DFT results

DFT-PBEsol gives the (0001) surface of InTaS2 (P-6m2) a work function of 3.58 eV.
DFT-r2SCAN predicts that the (021) surface of orthorhombic CeSiO (Cmcm, orthorhombic) has a work function of 4.14 eV.
RPBE predicts that the (110) surface of cubic Pd₇Ge (Fm3̄m, cubic) has a work function of 4.57 eV.
r2SCAN+rVV10 predicts that the (101̄0) surface of hexagonal BaAl₅ (P6/mmm, hexagonal) has a work function of 2.77 eV.
r2SCAN+rVV10 predicts that the (21̄1̄2) surface of trigonal Zr₆N (P3̄1m, trigonal) has a work function of 3.29 eV.
DFT-r2SCAN gives the (101̄0) surface of rhombohedral La₃Au₄ (R3̄, rhombohedral) a work function of 2.84 eV.
DFT-r2SCAN predicts that the (221) surface of cubic Ti₆ZnGa (Pm3̄, cubic) has a work function of 3.65 eV.
DFT-r2SCAN gives the (112̄4) surface of hexagonal BaPdZn (P6₃/mmc, hexagonal) a work function of 2.67 eV.
DFT-r2SCAN gives the (11-22) surface of V5CAs3 (P63/mcm) a work function of 4.35 eV.
DFT-r2SCAN predicts that the (100) surface of A15 Ti₃Au has a work function of 3.78 eV.
DFT-r2SCAN gives the (100) surface of monoclinic ScHf₅N₄ (C2/m, monoclinic) a work function of 3.51 eV.
DFT-PBEsol gives the (101) surface of monoclinic Y₂Sc₃Rh₂ (C2/m, monoclinic) a work function of 3.41 eV.